PBE predicts that GdAlO3 (#167) (+3% strain along [1-100], no Poisson relaxation) has a net magnetization of 1.40 Bohr magnetons per atom.